Calculated properties

DFT-PBE gives B82 Ni<sub>2</sub>In (at 4 gigapascals) a change in volume of -2.725 %.